First-principles data

palladium zinc selenide (Pd$_5$ZnSe) [P4/mmm, #123] by r2SCAN => plasma frequency 2.97 eV, rms band velocity at the Fermi level 4.60 ×10⁵ m/s, ρ$_{0λ}$ product 29.2 ×10⁻¹⁶ Ω m², smallest intraband plasma frequency 2.59 eV, largest principal plasma frequency 3.61 eV, product of resistivity and electron mean free path along the most favourable axis 22.0 ×10⁻¹⁶ Ω m²